DFT results

DD-PBE0 on HSE06 geometries gives the complex formed by a Cr interstitial and substitutional Zn in Si (charge 0, spin 2, about Cs symmetry, nucleus: Si with 4 Si at 2.33 to 2.36 Å, 4.88 Å from the atom with the most spin) a net spin on the atom (in its Voronoi cell) of 0.027 electrons.